GGA-PBEsol predicts that Cd3MgGe2O8 (space group R-3m) has an electron effective mass m* of 0.21 mₑ. mBJ gives NbCu3Se3Te (space group R3m) an electron effective mass m* of 1.13 mₑ. MS1 gives GaIn3Y4Se2 (space group Pm) (remark: doubtful: it includes the strain energy of another functional's geometry) a formation energy from the elements of -1.06 eV atom⁻¹. EAM (force field) predicts that MoCo (space group Pm-3m) (remark: not the ground state) has a volume of 13.7 Å³/atom. PET-OMAD-S (machine-learned potential) predicts that Mo5Ta (space group Cmmm) (biaxial ε∥ = +1%, (001) plane) has a strain-induced change in total energy of 3.255 meV atom⁻¹ and a ⟨σ∥⟩ (tension positive) of 3.284 GPa. GLLB-SC gives CaBa3Te4 (space group Cmmm) (biaxial ε∥ = -1%, (001) plane) a theoretical VBM–CBM gap of 3.06 eV. HSE predicts that Zn2Sc (space group P6/mmm) (biaxial ε∥ = -3%, (0001) plane) has a theoretical VBM–CBM gap of 0.00 eV. r2SCAN+D3(BJ) gives HfAg2I6 (space group R-3) (at the lattice parameters of Na2HfI6) (remark: without LO-TO splitting) a highest Γ-point phonon frequency of 137 cm^-1.